Calculated properties

clean NiAl(110), ordered monolayer of the carboxylic acid C8H8O2 (R-COOH → RCOO* + ½ H2, R = benzyl), coverage 4.33 molecules nm⁻², 2 per surface cell
functional: r2SCAN+rVV10 on rev-vdW-DF2 geometries
remark: this kind of calculation missed its lab check; such changes were mostly too negative
WF shift vs. uncoated substrate: -1.78 eV

alpha-quartz SiO2, (Ga_Si + Li_i) complex, defect charge +1, electron spin 1/2, point symmetry ~C1
functional: r2SCAN on HSE06 geometries
remark: HSE06, which gave the structure, may spread the hole too far
spin population summed over all Ga atoms: -0.01 electrons
spin population summed over all Li atoms: 0.00 electrons
spin population summed over all O atoms: 1.03 electrons
spin population summed over all Si atoms: -0.02 electrons

amorphous-phase In2O3, O atom (bonded to 4 In at 2.11 to 2.18 Å), defect-free, melt-quenched sample 5
functional: HSE06 on r2SCAN geometries
remark: such values missed their lab check; a learned potential made the glass
¹⁷O quadrupolar coupling constant C_Q: -1.22 MHz

Ga-Zn-O in the amorphous phase (Ga:Zn at. ratio 1:1), O atom (bonded to 1 Ga and 2 Zn; 1.77 Å from the defect) at interstitial H (charge +1; as a hydroxyl; nearest metals Zn at 2.3 Å, Zn at 2.3 Å, Ga at 2.4 Å, Zn at 2.5 Å and Ga at 3.0 Å)
functional: LAK on r2SCAN geometries
remark: such values missed their lab check; a learned potential made the glass
¹⁷O quadrupolar coupling constant C_Q: 4.82 MHz

adsorbed SiH4 on Me-amd-precovered (2.5 nm⁻²) Rh(111), 1.57 nm² cell, Me-amd: N,N'-dimethylacetamidinate
functional: optB88-vdW//rev-vdW-DF2
remark: the same calculation in rev-vdW-DF2 missed its lab check on clean surfaces; it may split as it lands
E_ads (negative if bound): -0.23 eV

TiN(111), with a full layer of O in the places of the next N, and H on one O in three, band of the bend of OH bonded to three Ti (mixed with the symmetric Ti-O stretch of O bonded to three Ti; the higher in wavenumber of 2 such; 3 modes per cell), 0.9 nm² cell
functional: r2SCAN+rVV10
remark: not checked against measurements; an idealized termination
IR intensity per cell from the dynamic dipole normal to the surface: 0.0 km/mol

reaction Si3H8* → SiH3SiH2* + SiH3* on Si-terminated TaSi2(10-12) precovered with 7.9 CH3 per nm², 1.53 nm² surface supercell
functional: harmonic transition-state theory on rev-vdW-DF2
remark: this method missed its lab check on clean surfaces' barriers; the surface itself rearranges; the layer rearranges into a higher form than its reference, and a lower one may exist; an adsorbed state may be short-lived; the layer has a lower arrangement that the search missed; counts from the reactant's rearranged layer; the top may be too high, as its layer is in a higher form than the reactant's; further bonds break past the saddle
common logarithm of the rate constant of the back reaction in s⁻¹ per site, at 300 °C and unit coverages: -4.7

gaseous MgCp(tBu), name: (tert-butyl)(cyclopentadienyl)magnesium
functional: binary-encounter-Bethe (BEB) theory on Hartree-Fock orbitals with an ωB97M-V threshold
remark: this method missed its lab check
peak total electron-impact ionisation cross-section: 24.7 Å²

β-Ga2O3 [#12], Ti_Ga, charge 0, spin 1/2, on the Ga site with 6 O at a mean 2.00 Å, about Cs symmetry, nucleus: Ga with 4 O at 1.83 to 1.86 Å, 3.45 Å from the atom with the most spin, mean of 2 alike
functional: DD-PBE0 on HSE06 geometries
e²qQ/h for ⁶⁹Ga: 14.7 MHz
spin-up minus spin-down electron count in the atom's Voronoi cell: 0.001 electrons

GaN(0001):F (3 F per 4 top Ga), etch step *GaF2 + *N + HF(g) + H2O(g) → *GaF2-F + *N-H + H2O(g), where F is shared with Ga (HF splitting its H-F bond over GaF2 and N, with H2O as the proton's relay), surface unit cell of 1.05 nm²
functional: rev-vdW-DF2//r2SCAN+rVV10
remark: not checked against measurements; other bonds change too; the polar slab has an unscreened field
energy of the separated products relative to the separated reactants: -0.55 eV

Mg ad-cluster of 6 atoms on Ti(0001), best structure from the search, no reaction with the substrate
functional: GGA-PBEsol
remark: the same calculation in r2SCAN+rVV10 missed its lab check; a larger cell may hold a lower, longer shape; the program warned about an electronic state; the slab's magnetism may be an artefact
per-atom dissociation energy of the supported cluster into isolated adatoms: 0.00 eV
E_(N−1) + E_1 − E_N (adsorbed clusters and isolated adatom): -0.01 eV
energy per atom relative to the bulk metal: -0.43 eV
average binding energy per atom of the supported cluster, free-atom reference (positive = bound): 2.14 eV
dissociation energy into adsorbed 4-atom and 2-atom clusters: -0.11 eV
dissociation energy into adsorbed 3-atom and 3-atom clusters: -0.17 eV

GaAs, (Ga_As + Si_As) complex, charge +1, spin 1, about Cs symmetry, nucleus: As with 4 Ga at 2.43 to 2.47 Å, 4.11 Å from the atom with the most spin, mean of 2 alike
functional: PBEsol on HSE06 geometries
remark: the ground state is unsure; a mean over unlike nuclei or directions; not a gapped ground state in this method; the isotropic part lacks core polarization; in a test radical the isotropic part was over 25% off the all-electron value
⁷⁵As isotropic hyperfine coupling constant a_iso: 10.8 MHz
axial component T of the As-75 hyperfine tensor (A∥ = a_iso + 2T): 8.33 MHz

a-InGaZnO (In:Ga:Zn = 1:3:6), Zn atom (neighbours O at 1.91, 1.96, 1.98 and 1.99 Å; nearest metal Zn at 2.71 Å; 2.54 Å from the defect) at interstitial H (charge +1; as a hydroxyl; nearest metals Zn at 2.5 Å, Zn at 2.5 Å, Zn at 2.6 Å, Ga at 3.1 Å and In at 3.6 Å)
functional: r2SCAN ΔSCF
remark: not checked against measurements; a learned potential made the glass; includes a lasting rearrangement of the glass; without the cell's charged background, about 0.2 eV higher per unit of positive charge
Zn 2p chemical shift in binding energy, referenced to the average of all Zn sites in the defect-free film: 0.45 eV

aqueous hydrolysis of the silicon model compound SiH(SiH3)2-SiH3 at the Si-Si bond, etchant at 1 mol/L, no additional explicit waters, direct adduct-free path
functional: ωB97M-V/C-PCM//B3LYP-D4
remark: this method missed its lab check; the change with temperature is unreliable
base-10 logarithm of the per-bond Eyring rate (s⁻¹) in neat water at 80 °C: -15.0
base-10 logarithm of the per-bond Eyring rate (s⁻¹) in neat water at 160 °C: -10.7

W [#229], adsorbed atomic Cl on the (110) surface, unreconstructed vicinal (5 4 -1) face with terraces 11.6 Å across, ledges along [1-11] decorated with one Cl per 8.2 Å, each binding to 2 W of the edge row
functional: GGA-PBEsol
Δz above the unrelaxed step-edge atoms: 1.67 Å
lateral distance from the unrelaxed step edge (positive towards the lower terrace): 0.83 Å
minimum Cl-W distance: 2.42 Å

a-InGaZnO (In:Ga:Zn = 1:3:2), O atom (neighbours Ga at 1.86 Å (which has 4 O), Ga at 1.91 Å (4 O), Ga at 1.93 Å (4 O)), melt-quench model no. 5, without defects, 1 eV smearing, energy calibration from the experimental ZnO peak position
functional: r2SCAN with half a core hole
remark: not checked against measurements; a learned potential made the glass
height of the only peak in the O K-edge absorption cross-section: 1.38 Mb